DFT results

Within hybrid DFT (HSE06), a (100) slab of monoclinic HfO₄W (space group P2₁, no. 4) (9.8 Å thick) is found to have an E_vac − E_VBM of 5.02 eV.